The Au_Nb⁰ defect in NbCo4Au (F-43m) (24-atom host supercell) was studied in PBEsol, where its density of states within about 0.4 eV of the Fermi level equals 1.320 states/eV per atom, its spin polarisation near the Fermi level equals -53.97 %, its net spin moment of the cell equals 19.63 μB and its largest spin moment on one atom equals 1.384 μB.

Within PBEsol, Sc2C3N6 (C2/m) is found to have a transverse speed of sound in a polycrystal of 4.408 km/s and an elastic Debye temperature of 664.5 K.

Within r2SCAN, W substituting for Sc (15-fold site) in Sc5Si3 (P63/mcm) (1 in 30) is found to have a substitution energy of 1.9 eV.

a Ca2Sc2Sb2P(100) slab (I4/mmm) (4.8 Å slab) was studied in HSE06, where its calculated band gap equals 0.0 eV.